{"formula": "CsRbPdCuCl₆", "sg": "I-4m2", "xc": "DFT-r2SCAN", "remark": "doubtful: the cell and its end members may not have kept one structure", "energy of mixing from Cs2PdCuCl6 and Rb2PdCuCl6 in the I4/mmm structure [meV/atom]": 2.344}